ωB97M-V//ωB97X-D3(BJ) run on the gas-phase dissociation GaH2(OH)⁻ → GaH(OH)⁻ + H (remark: not checked against measurements) finished: dissociation energy at 0 K = 2.01 eV
ωB97M-V//ωB97X-D3(BJ) run on gaseous RhCl2Br⁺, quartet, cation of: bromodichlororhodium (remark: a ground state's spin is unsure) finished: electronic energy of the doublet relative to the quartet = 0.02 eV
HSE06 ΔSCF on r2SCAN+rVV10 geometries run on hydroxylated monoclinic HfO2(-111), with 2.3 terminal OH and 2.3 bridging OH per nm², C atom (bonded to H and 2 C; one of 5 alike) of intact adsorbed SiPh(OMe)3, coverage 0.76 per nm² (remark: not checked against measurements) finished: core-level C 1s binding-energy shift (relative to C bonded to H and 2 C in gaseous SiPh(OMe)3, 1.39 and 1.39 Å from its heavy neighbours) = -0.79 eV
PBE0-D3(BJ)//ωB97X-D3(BJ) run on the reactant complex of the gas-phase reaction MoF6 + cyclo[NHSiH2NHSiH2] → Mo(NHSiH2NHSiH2F)F5, singlet; second reactant: a molecular model of a silazane ring of two Si; surface modeled: silicon nitride (remark: not checked against measurements; a structure keeps a stray imaginary mode) finished: enthalpy at 298 K relative to the separated reactants = -30.6 kJ/mol
r2SCAN+rVV10 run on bare anatase TiO2(101), N atom (in C2H6N; bonded to 2 C, and to Ti of the surface) of the adsorbed product of the step SiMe3(NMe2) → SiMe3* + NMe2*, coverage 0.86 per nm² (remark: the product may have lower forms) finished: bond length N-C = 1.45 Å, bond length N-Ti (to the surface) = 1.90 Å, height above the adsorbate-free surface's top heavy atom = 1.3 Å
scalar-relativistic Hartree-Fock run on pair of neutral Te and Xe atoms in vacuum, lowest state found, referenced to the free atoms (remark: not checked against measurements) finished: interaction energy (0.35 Å apart) = 10070.4 eV, interaction energy (0.4 Å apart) = 7075.8 eV, interaction energy (0.45 Å apart) = 5093.3 eV, interaction energy (0.5 Å apart) = 3768.6 eV, interaction energy (0.6 Å apart) = 2119.4 eV, interaction energy (0.7 Å apart) = 1276.6 eV
a collision-limit estimate on r2SCAN-D4//PBE0-D3(BJ) with Lindemann falloff run on gas-phase reaction SiH(CH3)3 → SiH(CH3)2 + CH3 (remark: not checked against measurements) finished: log10 of an upper bound on the rate constant in s⁻¹ (300 °C, in 100 Pa of N2) = -13.2
rev-vdW-DF2 run on reaction Al(acac)(CH3)* → Al(CH3)* + acac* on Cu(111), acac: acetylacetonate (remark: this method puts whole depositions too far uphill) finished: reaction energy (each species adsorbed separately) = 1.95 eV
r2SCAN+rVV10 run on β-Si3N4(0001) surface terminated with 6.0 OH nm⁻² and 6.0 NH nm⁻², reaction O-[C4H12NSi]* + HfCl4 → O-HfCl3* + [C4H12NSi]Cl at a full inhibitor layer of bis(dimethylamino)dimethylsilane (bound by SiMe2(NMe2)2 + H* → SiC4H12N* + C2H7N; 2.0 per nm²), 1.50 nm² surface unit cell (remark: the slab has a lower form) finished: reacting Si-Cl distance at the transition state = 2.26 Å, reacting Hf-O distance at the transition state = 2.18 Å, reacting Si-O distance at the transition state = 2.18 Å, reacting Hf-Cl distance at the transition state = 2.71 Å
r²SCAN run on amorphous Ga-Zn mixed oxide with a molar Ga-to-Zn ratio of 1:1, Ga atom (neighbours O at 1.84, 1.84, 1.86 and 1.89 Å; nearest metal Ga at 3.04 Å; 4.73 Å from the defect) at an O vacancy (charge +1; the missing O was bonded to 2 Ga and 1 Zn; nearest metals Ga at 1.9 Å, Ga at 1.9 Å, Ga at 3.5 Å, Ga at 3.6 Å and Zn at 3.6 Å) (remark: a learned potential made the glass; the structure isn't a minimum in HSE06; this form is never the stable one in HSE06) finished: net s spin on the atom (in its PAW sphere) = 0.003 electrons, net p spin on the atom (in its PAW sphere) = 0.004 electrons, net d spin on the atom (in its PAW sphere) = 0.002 electrons
r2SCAN+rVV10 run on non-crystalline MgAl2O4, reaction Mg-O + H2O → Mg-OH + H-O of one molecule with one Mg-O bond, one representative site: d(Mg–O) = 2.2 Å, attacked Mg neighbors 5 O, leaving O neighbors 2 Al + 2 Mg, ∠Mg–O–X = 90°, 95°, 106° from this bond (remark: this method missed its lab check on reaction energies; a learned potential made the glass; other bonds change too; the search is unsure in glasses with a metal) finished: reaction energy (from the free gas and the empty glass, negative if favourable) = 0.28 eV
DD-PBE0 on r2SCAN geometries run on interstitial Cs atom in amorphous hydrogenated silicon carbonitride, a-SiCN:H, containing 39 at.% H, total charge +1, E_F halfway between the band edges, sample mean over cells with the metal at each cell's lowest-energy site (remark: not checked against measurements; the glass is a bond-switching model; the glass settled further in some cells) finished: solution energy (against a free Cs atom) = -1.47 eV